First-principles data

Formula & Symmetry & Theory & Remark & ω$_{max}$(Γ) [1/cm] \\
\hline
CdFeNa$_{2}$As$_{2}$ & P$\bar{4}$m2, tetragonal & SevenNet-0 (machine-learned potential) & without LO-TO splitting & 175 \\
Ga3PAsSb & P3m1 & GGA-PBE & without LO-TO splitting & 319 \\